Relaxed structures from a DFT study of interstitial H near the interface of SiO2 on Si(001) (model 2)

They can include metastable forms and reference structures, such as a clean host or a free molecule. Learned potentials proposed many of the starting structures, and made any amorphous part.

A periodic cell (H7O84Si167, charge -1), relaxed in r2SCAN:
258
Lattice="12.1738 0 0 0 12.1738 0 0.0833 -0.0539 29.9199" pbc="T T T"
H 12.121 8.184 0.05
Si 9.071 6.95 0.203
Si 7.025 10.745 0.54
Si 4.109 5.248 0.666
O 7.852 7.93 0.661
Si 0.933 0.409 0.817
O 8.61 5.569 0.91
H 3.518 1.237 1.11
Si 10.059 3.009 1.087
O 3.864 6.8 1.055
Si 11.166 7.759 1.089
O 2.044 11.423 1.141
Si 4.906 1.759 1.218
Si 0.022 4.099 1.219
Si 10.909 11.643 1.26
Si 7.317 8.841 1.94
O 2.986 9.104 1.879
Si 6.141 0.053 2.211
Si 8.735 4.596 2.227
Si 1.133 2.337 2.297
Si 4.736 3.76 2.368
Si 3.541 7.654 2.413
Si 9.918 1.153 2.478
Si 12.057 6.073 2.46
Si 10.994 9.656 2.467
Si 2.512 10.566 2.456
Si 6.738 4.283 3.53
Si 5.586 8.008 3.508
Si 7.924 0.668 3.63
Si 9.03 9.194 3.62
Si 4.348 11.501 3.619
Si 2.956 3.011 3.682
Si 1.797 6.684 3.707
Si 10.272 5.468 3.814
Si 0.636 10.227 3.831
Si 11.643 1.817 3.873
Si 6.128 6.135 4.898
Si 3.677 1.171 4.98
Si 7.307 2.488 4.984
Si 9.637 7.357 5.045
Si 4.937 9.721 5.022
Si 8.485 11.003 5.014
Si 2.393 4.847 5.054
Si 0.045 12.113 5.132
Si 10.97 3.666 5.153
Si 1.223 8.437 5.176
Si 4.292 5.492 6.314
Si 1.892 0.571 6.422
Si 5.489 1.843 6.351
Si 9.11 3.048 6.42
Si 7.855 6.717 6.407
Si 11.498 7.896 6.437
Si 3.103 9.104 6.415
Si 6.702 10.372 6.409
Si 10.325 11.551 6.401
Si 0.614 4.28 6.485
Si 6.096 0.029 7.743
Si 4.886 3.672 7.721
Si 9.734 1.21 7.757
Si 1.25 2.41 7.772
Si 8.499 4.885 7.763
Si 12.143 6.097 7.821
Si 3.685 7.283 7.759
Si 7.278 8.545 7.775
Si 10.925 9.74 7.777
Si 2.482 10.933 7.787
Si 7.922 0.604 9.114
Si 11.579 1.792 9.116
Si 3.07 3.05 9.116
Si 6.69 4.269 9.133
Si 1.833 6.724 9.129
Si 5.471 7.929 9.15
Si 9.104 9.136 9.136
Si 0.604 10.346 9.109
Si 4.297 11.589 9.133
Si 10.314 5.473 9.156
Si 3.671 1.225 10.503
Si 7.289 2.411 10.472
Si 10.942 3.612 10.466
Si 2.453 4.883 10.464
Si 6.109 6.113 10.499
Si 9.714 7.325 10.499
Si 1.211 8.553 10.497
Si 4.876 9.777 10.5
Si 8.518 10.969 10.497
Si 12.181 12.148 10.51
Si 9.118 2.979 11.824
Si 0.606 4.257 11.781
Si 4.277 5.505 11.832
Si 11.537 7.943 11.849
Si 3.032 9.197 11.839
Si 1.85 0.572 11.866
Si 5.487 1.831 11.882
Si 7.918 6.75 11.888
Si 6.705 10.378 11.858
Si 10.35 11.529 11.883
Si 1.243 2.446 13.133
Si 8.525 4.833 13.125
Si 12.138 6.076 13.12
Si 3.698 7.37 13.139
Si 9.7 1.164 13.238
Si 4.922 3.698 13.211
Si 6.039 -0.018 13.261
Si 7.333 8.613 13.259
Si 10.965 9.729 13.311
Si 2.427 10.948 13.33
Si 1.816 6.729 14.377
Si 11.597 1.823 14.472
Si 3.074 3.04 14.49
Si 10.325 5.421 14.479
Si 7.848 0.555 14.637
Si 6.759 4.321 14.567
Si 5.482 7.906 14.582
Si 9.151 9.156 14.714
Si 0.59 10.344 14.739
Si 4.267 11.516 14.724
Si 2.505 4.939 15.707
Si 3.631 1.271 15.941
Si 7.359 2.487 15.918
Si 10.989 3.606 15.851
Si 6.53 6.266 15.888
Si 9.531 7.119 15.891
Si 12.128 0.127 15.993
Si 1.183 8.369 15.95
Si 4.877 9.628 16.095
Si 8.485 10.984 16.156
Si 4.256 6.333 16.373
O 8.055 6.622 16.546
Si 0.652 4.455 17.043
Si 11.569 7.29 17.149
Si 10.093 0.268 17.243
Si 5.463 2.047 17.214
Si 9.342 2.599 17.226
Si 3.234 8.284 17.192
Si 1.765 0.852 17.326
Si 6.733 9.995 17.542
O 12.21 5.865 17.663
O 5.031 3.422 18
H 2.142 11.881 18.196
O 5.927 0.957 18.335
H 3.428 5.398 18.407
O 11.32 8.09 18.541
Si 1.396 2.859 18.6
O 9.178 3.326 18.722
O 3.009 8.418 18.832
Si 4.034 4.203 19.002
Si 5.989 11.659 19.002
O 9.865 10.156 19.208
Si 7.222 8.355 19.347
O 2.803 3.217 19.405
O 8.79 7.844 19.438
Si 10.464 11.646 19.397
O 6.233 7.045 19.502
Si 10.206 8.629 19.555
O 4.505 11.362 19.601
O 0.241 2.76 19.746
O 12.028 11.647 19.881
O 4.914 4.783 20.231
Si 8.876 3.194 20.308
O 7.027 11.708 20.257
Si 2.926 8.26 20.437
O 9.616 0.099 20.637
O 7.831 1.989 20.552
H 6.966 9.155 20.57
Si 5.363 6.288 20.662
O 2.302 -0.022 20.806
O 1.417 7.888 20.903
Si 3.633 11.22 20.946
Si 8.085 0.466 21.03
O 8.215 4.511 20.992
O 4.023 7.166 20.958
O 10.935 8.62 20.994
O 10.229 2.861 21.134
O 3.252 9.671 21.149
Si 11.824 2.673 21.239
Si 0.729 12.054 21.191
Si 12.182 7.868 21.7
O 0.14 1.247 21.828
O 11.719 6.323 21.78
O 6.298 6.01 21.971
O 4.524 11.662 22.217
O 0.172 3.808 22.252
Si 7.326 4.799 22.328
O 0.655 10.908 22.303
H 7.919 0.309 22.479
O 6.578 3.422 22.776
Si 12.024 5.234 22.919
O 0.109 8.566 23.176
O 8.246 5.226 23.601
Si 12.218 10.141 23.565
Si 4.582 -0.023 23.747
O 4.961 1.542 23.719
O 1.155 5.748 23.702
O 10.711 10.699 23.796
O 10.826 5.232 23.989
Si 6.095 2.616 24.095
O 3.129 11.895 24.418
Si 9.431 4.762 24.608
O 5.698 11.372 24.606
O 9.527 3.147 24.721
O 7.309 1.822 24.837
O 8.197 10.612 24.757
O 6.312 8.855 24.942
O 0.964 10.433 24.876
O 3.231 5.217 25.029
O 5.616 6.317 24.961
Si 9.716 11.066 25.019
O 5.45 3.699 25.098
O 9.652 0.51 25.219
Si 1.643 5.387 25.183
Si 6.715 10.37 25.334
Si 8.817 1.887 25.436
Si 4.737 5.073 25.508
Si 2.382 10.947 25.485
O 0.976 3.958 25.608
Si 6.053 7.576 25.875
O 3.328 9.69 25.871
O 9.228 5.437 26.073
O 1.255 6.608 26.18
O 10.286 10.161 26.23
O 2.916 2.432 26.567
O 7.396 7.231 26.704
O 0.455 1.54 26.813
Si 1.381 2.894 26.771
O 4.865 7.886 26.929
O 2.14 11.724 26.879
O 8.763 2.208 27.017
O 6.662 10.525 26.965
O 4.73 5.144 27.124
H 3.631 2.649 27.174
Si 8.293 6.011 27.266
Si 3.737 8.979 27.277
O 12.013 8.493 27.49
Si 1.085 7.419 27.576
Si 11.117 9.862 27.572
Si 0.9 0.213 27.668
O 7.312 4.806 27.753
O 11.994 11.2 27.845
O 2.425 8.279 27.909
O 5.443 2.908 28.08
O 1.144 3.681 28.146
Si 5.779 4.5 28.157
O 5.503 0.283 28.259
O 4.418 10.038 28.311
Si 5.833 10.855 28.351
O 9.287 0.14 28.494
Si 8.876 1.707 28.535
O 9.159 6.59 28.512
O 0.917 6.268 28.721
O 10 9.774 28.767
Si 5.863 1.661 29.044
O 1.273 0.728 29.16
O 7.457 1.802 29.298
Si 1.312 4.781 29.298
O 9.874 2.645 29.392
O 5.498 5.124 29.612
Si 9.391 11.086 29.59
O 2.887 4.724 29.739

A periodic cell (H7O84Si167, charge -1), relaxed in r2SCAN:
258
Lattice="12.1738 0 0 0 12.1738 0 0.0833 -0.0539 29.9199" pbc="T T T"
H 12.111 8.179 0.061
Si 9.067 6.954 0.223
Si 7.035 10.748 0.545
Si 4.102 5.238 0.667
O 7.843 7.932 0.668
Si 0.934 0.409 0.818
O 8.599 5.574 0.928
H 3.523 1.227 1.103
Si 10.058 3.008 1.088
O 3.838 6.787 1.054
Si 11.159 7.757 1.103
O 2.04 11.418 1.14
Si 4.908 1.754 1.216
Si 0.021 4.098 1.226
Si 10.91 11.644 1.261
Si 7.308 8.842 1.946
O 2.972 9.093 1.879
Si 6.141 0.049 2.213
Si 8.728 4.587 2.231
Si 1.128 2.333 2.3
Si 4.73 3.751 2.369
Si 3.526 7.644 2.412
Si 9.913 1.149 2.478
Si 12.047 6.067 2.471
Si 10.985 9.658 2.471
Si 2.505 10.559 2.453
Si 6.731 4.268 3.533
Si 5.573 7.997 3.503
Si 7.922 0.658 3.635
Si 9.022 9.186 3.624
Si 4.343 11.49 3.613
Si 2.95 3.002 3.681
Si 1.787 6.674 3.709
Si 10.262 5.455 3.823
Si 0.628 10.222 3.831
Si 11.637 1.809 3.874
Si 6.117 6.122 4.893
Si 3.665 1.157 4.975
Si 7.296 2.472 4.989
Si 9.625 7.346 5.046
Si 4.923 9.709 5.017
Si 8.478 10.991 5.02
Si 2.38 4.834 5.053
Si 0.036 12.104 5.132
Si 10.96 3.651 5.158
Si 1.208 8.428 5.171
Si 5.473 1.823 6.349
Si 4.279 5.477 6.309
Si 1.882 0.561 6.42
Si 9.098 3.028 6.423
Si 7.841 6.699 6.403
Si 11.487 7.884 6.434
Si 3.086 9.094 6.408
Si 6.689 10.355 6.405
Si 10.321 11.536 6.405
Si 0.604 4.264 6.486
Si 6.077 0.005 7.74
Si 4.865 3.652 7.713
Si 3.664 7.27 7.745
Si 9.722 1.19 7.763
Si 1.236 2.394 7.775
Si 8.482 4.865 7.76
Si 12.127 6.082 7.816
Si 7.263 8.525 7.769
Si 10.922 9.724 7.784
Si 2.465 10.92 7.782
Si 7.901 0.582 9.109
Si 11.567 1.772 9.12
Si 3.054 3.032 9.118
Si 6.668 4.243 9.12
Si 10.3 5.45 9.148
Si 1.817 6.708 9.118
Si 5.447 7.918 9.134
Si 9.092 9.113 9.126
Si 0.599 10.335 9.123
Si 4.276 11.566 9.129
Si 3.65 1.198 10.499
Si 7.264 2.387 10.465
Si 10.925 3.593 10.463
Si 2.427 4.87 10.457
Si 6.074 6.093 10.467
Si 9.707 7.301 10.483
Si 1.209 8.529 10.499
Si 4.856 9.753 10.505
Si 8.508 10.944 10.485
Si 12.164 12.135 10.527
Si 9.093 2.958 11.808
Si 0.587 4.239 11.784
Si 4.259 5.474 11.821
Si 7.881 6.726 11.838
Si 11.53 7.923 11.837
Si 1.84 0.559 11.879
Si 5.464 1.791 11.878
Si 3.024 9.165 11.869
Si 6.687 10.383 11.85
Si 10.32 11.51 11.887
Si 1.229 2.435 13.143
Si 8.468 4.824 13.075
Si 12.123 6.065 13.121
Si 9.647 1.146 13.234
Si 4.878 3.653 13.19
Si 3.671 7.317 13.156
Si 7.346 8.604 13.204
Si 10.946 9.697 13.296
Si 2.405 10.92 13.34
Si 6.023 12.139 13.286
Si 11.561 1.782 14.426
Si 10.251 5.435 14.417
Si 1.802 6.677 14.407
Si 3.057 3.029 14.52
Si 6.726 4.263 14.532
Si 5.514 7.981 14.497
Si 7.808 0.582 14.68
Si 9.114 9.175 14.701
Si 0.56 10.297 14.729
Si 4.239 11.489 14.736
Si 10.958 3.62 15.709
Si 2.537 4.942 15.774
Si 6.374 6.224 15.774
Si 12.114 0.09 15.949
Si 9.418 7.116 15.857
Si 3.597 1.237 15.951
Si 7.326 2.523 15.992
Si 1.162 8.315 15.961
Si 4.864 9.587 16.113
Si 8.513 11.012 16.162
O 7.882 6.657 16.415
Si 0.59 4.381 17.007
Si 4.283 6.073 16.982
Si 11.513 7.229 17.126
Si 5.387 2.023 17.249
Si 9.407 2.644 17.206
Si 10.134 0.337 17.262
Si 1.692 0.886 17.293
Si 3.228 8.226 17.27
Si 6.768 10.015 17.52
O 12.089 5.78 17.613
O 4.729 3.182 18.192
H 2.034 11.909 18.176
O 5.972 0.918 18.288
Si 0.295 2.504 18.347
O 11.408 8.068 18.511
O 9.138 3.452 18.648
Si 4.202 4.606 18.756
O 3.02 8.489 18.888
Si 6.037 11.656 19.008
O 9.989 10.178 19.157
O 2.674 4.643 19.271
Si 7.375 8.498 19.336
O 8.902 7.875 19.368
Si 10.545 11.685 19.389
O 6.321 7.27 19.538
Si 10.317 8.654 19.521
O 4.567 11.345 19.633
H 2.154 3.946 19.708
O 0.764 2.935 19.946
O 12.105 11.653 19.891
O 5.182 4.965 20.008
Si 8.999 3.253 20.248
O 7.09 11.772 20.242
O 7.988 2.029 20.538
Si 2.984 8.277 20.493
Si 5.501 6.409 20.646
H 7.253 9.33 20.555
O 9.692 0.069 20.66
O 2.372 -0.002 20.834
O 10.44 2.92 20.905
Si 8.172 0.499 21.019
O 8.365 4.529 21.035
O 4.12 7.21 20.982
O 1.491 7.871 20.97
O 11.025 8.637 20.968
Si 3.691 11.23 20.978
O 3.296 9.688 21.21
Si 0.793 12.076 21.199
Si 12.002 2.735 21.255
Si 0.061 7.874 21.722
O 0.191 1.266 21.831
O 11.748 6.334 21.812
O 6.414 6.055 21.953
O 4.59 11.676 22.244
Si 7.407 4.817 22.32
O 0.707 10.932 22.315
O 0.173 3.809 22.401
H 7.974 0.358 22.465
O 6.611 3.454 22.74
Si 12.047 5.275 22.979
O 0.133 8.589 23.192
O 8.278 5.219 23.637
Si 0.081 10.167 23.568
O 5.007 1.572 23.726
O 1.186 5.805 23.739
Si 4.629 0.006 23.768
O 10.746 10.724 23.797
Si 6.149 2.65 24.068
O 10.854 5.316 24.055
O 3.173 11.924 24.436
Si 9.47 4.785 24.645
O 5.737 11.41 24.648
O 7.375 1.861 24.796
O 9.608 3.17 24.751
O 8.232 10.633 24.771
O 0.996 10.462 24.885
O 3.269 5.201 25.023
O 5.635 6.349 24.956
O 6.343 8.88 24.959
Si 9.755 11.084 25.021
O 5.519 3.729 25.087
O 9.696 0.527 25.231
Si 1.688 5.401 25.201
Si 8.867 1.908 25.433
Si 6.754 10.392 25.354
Si 4.779 5.088 25.499
Si 2.413 10.972 25.492
O 1.008 3.974 25.612
Si 6.072 7.597 25.884
O 3.349 9.708 25.884
O 9.245 5.441 26.113
O 1.322 6.611 26.22
O 10.324 10.169 26.228
O 2.925 2.442 26.617
O 7.406 7.237 26.723
O 0.469 1.549 26.814
Si 1.388 2.909 26.781
O 4.882 7.902 26.937
O 2.166 11.743 26.891
O 8.768 2.214 27.017
O 6.705 10.532 26.987
O 4.763 5.157 27.116
H 3.641 2.695 27.209
Si 8.304 6.022 27.291
Si 3.759 8.997 27.288
O 12.042 8.5 27.503
Si 1.119 7.433 27.602
Si 11.145 9.869 27.575
Si 0.918 0.226 27.672
O 7.33 4.814 27.788
O 2.451 8.304 27.938
O 12.018 11.208 27.855
O 5.451 2.919 28.087
O 1.11 3.7 28.148
Si 5.793 4.511 28.164
O 5.526 0.293 28.259
O 4.444 10.053 28.321
Si 5.859 10.867 28.359
O 9.29 0.144 28.494
Si 8.883 1.713 28.533
O 9.169 6.603 28.535
O 0.942 6.288 28.753
O 10.018 9.78 28.763
Si 5.875 1.67 29.045
O 1.279 0.745 29.168
O 7.469 1.816 29.305
Si 1.311 4.786 29.307
O 9.886 2.644 29.393
O 5.495 5.13 29.618
Si 9.401 11.087 29.585
O 2.889 4.696 29.736

A periodic cell (H7O84Si167, net moment 1 μB), relaxed in r2SCAN:
258
Lattice="12.1738 0 0 0 12.1738 0 0.0833 -0.0539 29.9199" pbc="T T T"
H 12.111 8.176 0.058
Si 9.065 6.956 0.226
Si 7.031 10.749 0.542
Si 4.1 5.242 0.668
O 7.842 7.936 0.67
Si 0.933 0.41 0.815
O 8.595 5.578 0.933
H 3.523 1.228 1.108
Si 10.057 3.01 1.087
O 3.841 6.791 1.057
Si 11.159 7.758 1.102
O 2.039 11.421 1.142
Si 4.907 1.757 1.217
Si 0.019 4.1 1.221
Si 10.908 11.645 1.259
Si 7.306 8.845 1.946
O 2.972 9.096 1.884
Si 6.14 0.051 2.212
Si 8.726 4.588 2.232
Si 1.126 2.335 2.297
Si 4.729 3.754 2.37
Si 3.527 7.646 2.413
Si 9.912 1.151 2.478
Si 12.046 6.068 2.469
Si 10.986 9.659 2.469
Si 2.504 10.562 2.454
Si 6.729 4.269 3.534
Si 5.574 7.999 3.505
Si 7.921 0.66 3.634
Si 9.022 9.189 3.623
Si 4.344 11.493 3.614
Si 2.948 3.003 3.68
Si 1.786 6.675 3.708
Si 10.262 5.457 3.822
Si 0.628 10.224 3.83
Si 11.638 1.811 3.872
Si 6.116 6.124 4.894
Si 3.665 1.16 4.974
Si 7.295 2.474 4.989
Si 9.625 7.348 5.044
Si 4.923 9.711 5.017
Si 8.478 10.993 5.019
Si 2.38 4.835 5.051
Si 0.036 12.106 5.13
Si 10.96 3.652 5.156
Si 1.208 8.43 5.17
Si 5.473 1.825 6.349
Si 4.278 5.478 6.307
Si 1.882 0.562 6.418
Si 9.098 3.031 6.422
Si 7.841 6.702 6.402
Si 11.487 7.886 6.432
Si 3.086 9.094 6.406
Si 6.69 10.357 6.405
Si 10.321 11.539 6.404
Si 0.604 4.267 6.484
Si 6.077 0.007 7.74
Si 4.866 3.656 7.714
Si 3.664 7.27 7.744
Si 9.722 1.193 7.76
Si 1.236 2.396 7.771
Si 8.483 4.868 7.759
Si 12.126 6.085 7.813
Si 7.264 8.527 7.768
Si 10.922 9.727 7.781
Si 2.465 10.92 7.779
Si 7.902 0.586 9.108
Si 11.568 1.775 9.116
Si 3.053 3.035 9.115
Si 6.67 4.248 9.121
Si 10.301 5.454 9.146
Si 1.816 6.709 9.116
Si 5.447 7.917 9.132
Si 9.093 9.117 9.124
Si 0.6 10.335 9.12
Si 4.274 11.566 9.127
Si 3.648 1.2 10.495
Si 7.266 2.39 10.464
Si 10.927 3.595 10.459
Si 2.425 4.871 10.456
Si 6.077 6.097 10.471
Si 9.708 7.306 10.482
Si 1.208 8.529 10.498
Si 4.853 9.751 10.501
Si 8.508 10.948 10.484
Si 12.167 12.136 10.52
Si 9.097 2.962 11.805
Si 0.585 4.242 11.783
Si 4.257 5.476 11.818
Si 7.886 6.734 11.841
Si 11.529 7.925 11.839
Si 6.684 10.381 11.843
Si 1.84 0.559 11.877
Si 5.462 1.794 11.871
Si 3.022 9.165 11.869
Si 10.327 11.511 11.881
Si 1.225 2.435 13.14
Si 8.476 4.829 13.073
Si 12.12 6.065 13.123
Si 9.659 1.147 13.225
Si 4.875 3.654 13.185
Si 3.674 7.317 13.156
Si 7.346 8.613 13.209
Si 10.948 9.702 13.298
Si 2.405 10.923 13.339
Si 6.015 12.136 13.271
Si 11.565 1.786 14.437
Si 10.249 5.445 14.429
Si 1.798 6.687 14.404
Si 3.051 3.026 14.515
Si 6.723 4.276 14.517
Si 5.515 7.983 14.497
Si 7.811 0.57 14.646
Si 9.12 9.18 14.708
Si 0.565 10.298 14.731
Si 4.241 11.481 14.733
Si 10.936 3.618 15.726
Si 2.544 4.946 15.759
Si 6.376 6.228 15.772
Si 3.612 1.238 15.944
Si 7.31 2.503 15.934
Si 9.413 7.123 15.867
Si 12.09 0.083 15.961
Si 1.164 8.321 15.965
Si 4.866 9.584 16.118
Si 8.481 11.018 16.159
O 7.878 6.659 16.424
Si 0.571 4.435 16.972
Si 4.281 6.081 16.977
Si 11.508 7.254 17.13
Si 5.415 2.007 17.242
Si 9.337 2.641 17.181
Si 10.091 0.312 17.26
Si 1.724 0.793 17.289
Si 3.225 8.231 17.281
Si 6.76 10.005 17.539
O 12.092 5.803 17.627
O 4.825 3.201 18.176
H 2.063 11.852 18.209
O 5.995 0.9 18.274
Si 0.63 2.589 18.356
O 11.415 8.088 18.516
O 9.138 3.434 18.637
Si 4.257 4.607 18.739
O 3.019 8.486 18.898
Si 6.019 11.647 19.02
O 2.703 4.539 19.212
O 9.977 10.169 19.168
Si 7.383 8.486 19.346
O 8.908 7.858 19.367
Si 10.507 11.679 19.409
O 6.319 7.266 19.541
Si 10.318 8.647 19.535
O 4.533 11.371 19.621
O 12.076 11.718 19.875
O 0.766 2.88 19.982
H 2.404 4.042 19.982
O 5.174 4.968 20.03
Si 8.978 3.235 20.24
O 7.054 11.759 20.267
O 7.961 2.016 20.515
Si 2.983 8.282 20.507
H 7.269 9.32 20.562
O 9.652 0.052 20.677
Si 5.504 6.416 20.664
O 2.344 -0.001 20.834
O 10.43 2.865 20.853
Si 8.134 0.496 21.036
O 8.371 4.514 21.036
O 4.119 7.211 20.99
O 1.492 7.868 20.98
O 11.027 8.633 20.977
Si 3.675 11.244 20.981
O 3.295 9.697 21.211
Si 0.769 12.068 21.209
Si 11.97 2.702 21.279
Si 0.061 7.867 21.736
O 11.747 6.326 21.808
O 0.17 1.246 21.872
O 6.428 6.056 21.955
O 4.578 11.7 22.234
Si 7.415 4.812 22.328
O 0.672 10.889 22.28
O 0.127 3.803 22.391
H 7.938 0.382 22.483
O 6.614 3.452 22.739
Si 12.036 5.273 22.986
O 0.126 8.573 23.207
O 8.289 5.219 23.635
Si 0.068 10.155 23.57
O 5.008 1.578 23.726
O 1.194 5.781 23.722
Si 4.626 0.013 23.768
O 10.738 10.72 23.792
Si 6.152 2.652 24.075
O 10.854 5.326 24.068
O 3.167 11.928 24.427
O 5.734 11.406 24.633
O 9.612 3.17 24.748
Si 9.472 4.785 24.657
O 7.38 1.862 24.794
O 8.227 10.641 24.767
O 0.996 10.472 24.867
O 3.271 5.201 25.017
O 5.635 6.35 24.953
O 6.345 8.88 24.954
Si 9.751 11.085 25.023
O 5.524 3.735 25.087
O 9.7 0.529 25.225
Si 1.689 5.396 25.197
Si 8.872 1.909 25.435
Si 6.749 10.393 25.35
Si 4.779 5.091 25.501
Si 2.412 10.976 25.488
O 1.006 3.97 25.607
Si 6.072 7.599 25.882
O 3.346 9.711 25.874
O 9.24 5.44 26.12
O 1.314 6.612 26.203
O 10.321 10.168 26.225
O 2.928 2.447 26.595
O 7.404 7.238 26.722
O 0.467 1.549 26.811
Si 1.39 2.906 26.776
O 4.878 7.905 26.929
O 2.162 11.744 26.885
O 8.772 2.216 27.016
O 6.695 10.538 26.982
O 4.76 5.161 27.117
H 3.639 2.672 27.205
Si 8.298 6.023 27.297
Si 3.753 8.998 27.28
O 12.036 8.498 27.494
Si 1.113 7.431 27.59
Si 11.141 9.867 27.573
Si 0.914 0.225 27.669
O 7.325 4.814 27.789
O 2.445 8.302 27.924
O 12.015 11.206 27.851
O 5.444 2.92 28.087
O 1.122 3.696 28.145
Si 5.787 4.511 28.166
O 5.517 0.295 28.259
O 4.436 10.054 28.314
Si 5.85 10.869 28.356
O 9.288 0.144 28.492
Si 8.882 1.713 28.533
O 9.165 6.605 28.538
O 0.938 6.284 28.739
O 10.015 9.78 28.762
Si 5.871 1.672 29.044
O 1.278 0.742 29.165
O 7.465 1.815 29.3
Si 1.311 4.786 29.301
O 9.883 2.644 29.394
O 5.493 5.131 29.62
Si 9.398 11.087 29.582
O 2.886 4.703 29.741
